Simulation summary

Calculations on Ce2N6NpTa in P21/c, monoclinic with r2SCAN meta-GGA yield a states at Fermi level with spin-orbit coupling of 0.67 per eV per atom. Calculations on InIr2Sn3Sr2 in Cm, monoclinic with r2SCAN meta-GGA yield a width of hyperbolic range of 0.00 eV and a mean interband ε2 from 800 to 2500 nm of 24. With r2SCAN meta-GGA, we obtain for ReZn3Zr4 in P4/mmm, tetragonal a colour CIELAB (L*) of 77, a colour CIELAB (a*) of 1, a colour CIELAB (b*) of -1 and a colour CIELAB (C*) of 1. Calculations on GeIrLaN in P4/nmm, tetragonal with r2SCAN meta-GGA yield an elastic constant (C11) of 231 GPa, an elastic constant (C12) of 103 GPa, an elastic constant (C13) of 112 GPa, an elastic constant (C33) of 315 GPa, an elastic constant (C44) of 74.0 GPa and an elastic constant (C66) of 88.4 GPa. With r²SCAN+rVV10, we obtain for Li3Tl3CdCl8 in R-3m an energy above hull of 52 meV/atom, a cohesive energy of 3.17 eV/atom, a density of 4.68 g/cm³ and a formation energy with spin-orbit coupling of -1.546 eV/atom. With r²SCAN+rVV10, we obtain for TiP2Se6 in Fdd2 a volume of 27.9 Å³ per atom. Calculations on NiPt4Rh5 in P4/mmm, tetragonal with r2SCAN meta-GGA yield a mean Bader basin volume (Ni) of 10.2 Å³, a mean Bader basin volume (Rh) of 13.7 Å³ and a mean Bader basin volume (Pt) of 15.6 Å³. With r²SCAN+rVV10, we obtain for CsTl2HgBr6 in Cm a nearest neighbours (Hg–Br) of 2.54 Å, a nearest neighbours (Tl–Br) of 2.88 Å and a nearest neighbours (Cs–Br) of 3.61 Å. Calculations on La2Pd4Zn3Al in P-4m2 with r2SCAN meta-GGA yield a plasma frequency of 4.08 eV, a rms Fermi velocity of 4.93 ×10⁵ m/s, a resistivity times mean free path of 15.4 ×10⁻¹⁶ Ω m², a lowest plasma frequency of 3.16 eV, a highest plasma frequency of 4.47 eV and a resistivity times mean free path along best axis of 12.5 ×10⁻¹⁶ Ω m². With r2SCAN meta-GGA, we obtain for NbTi2Zn in I4/mmm, tetragonal a nearest neighbours (Nb–Zn) of 2.80 Å and a nearest neighbours (Ti–Ti) of 2.80 Å. Calculations on Au7Ga5Y in Imm2, orthorhombic with r2SCAN meta-GGA yield a field gradient Vzz (Y) of 3.78 ×10²¹ V/m² and a field gradient's asymmetry (Y) of 0.30. With r2SCAN meta-GGA, we obtain for RaPbSn in P3m1 a volume of 39.4 Å³ per atom.